Within PBEsol+DMFT, TiMnIr8 in P4/m is found to have a maximum PM-phase persistent d-shell moment of 2.990 μ_B and a highest instantaneous on-site magnetic moment of the d electrons of 3.306 μ_B. Within r²SCANh+SOC, NbAg<sub>3</sub>S<sub>3</sub>Se in R3m, No. 160 (using the Ag<sub>3</sub>VS<sub>3</sub>Se cell parameters) is found to have a theoretical direct gap E<sub>g</sub>,dir of 2.741 eV. Within MACE-MPA-0 (machine-learned potential), SrCO3 in R3m is found to have a polycrystalline shear modulus in the Voigt-Reuss-Hill approximation of 26.03 GPa, a Hill-averaged Young's modulus of 66.96 GPa, an elastic tensor component C<sub>11</sub> of 130.7 GPa, an elastic tensor component C<sub>12</sub> of 50.71 GPa, an elastic tensor component C<sub>13</sub> of 29.67 GPa and an elastic tensor component C<sub>33</sub> of 50.74 GPa. As measured, SrCO3 (strontianite (aragonite type), Pnma) has a shear modulus of 32 GPa (single crystal, 298 K, aggregate from single-crystal stiffnesses, Brillouin spectroscopy). Mo<sub>3</sub>Ta<sub>2</sub> in Fmmm, No. 69 was studied in rev-vdW-DF2, where its ΔE<sub>f</sub> equals -0.07 eV atom⁻¹. Within PET-OMAD-S (machine-learned potential), Pd<sub>2</sub>BaSb in R-3m, No. 166 is found to have a polycrystalline shear modulus in the Voigt-Reuss-Hill approximation of 26.70 GPa, a Hill-averaged Young's modulus of 69.96 GPa, an elastic tensor component C<sub>11</sub> of 136.2 GPa, an elastic tensor component C<sub>12</sub> of 58.12 GPa, an elastic tensor component C<sub>13</sub> of 26.18 GPa and an elastic tensor component C<sub>33</sub> of 85.49 GPa. Within r²SCAN, BaPtS in P63/mmc is found to have an atomic volume of 23.7 Å3/atom. InHfTe<sub>2</sub> in R-3m, No. 166 (using the HfInSe<sub>2</sub> cell parameters) was studied in LDA, where its density of electronic states g(E) within roughly 0.2 eV on either side of the Fermi level equals 0.472 states/eV per atom and its mean magnitude of the group velocity on the Fermi surface equals 6.800 10⁵ m/s. Within DD-RSH-CAM, FrNa3I4 in Cmmm is found to have a theoretical direct gap E<sub>g</sub>,dir of 5.467 eV. Ba2AuN in R3m was studied in PET-OMAD-S (machine-learned potential), where its K<sub>0</sub> equals 40 GPa. Within PBEsol, Al<sub>2</sub>B<sub>2</sub>NAs<sub>3</sub> in Cm, No. 8 is found to have an atomic volume of 15.4 Å3/atom. PtPdCu<sub>8</sub> in P4/m, No. 83 was studied in MACE-MPA-0 (machine-learned potential), where its ΔE<sub>f</sub> equals -0.09 eV atom⁻¹. Within r²SCAN, Sc4TiO8 in C2/m is found to have an average distance from the Sc site to the atoms in its nearest-neighbour shell of 2.090 angstrom.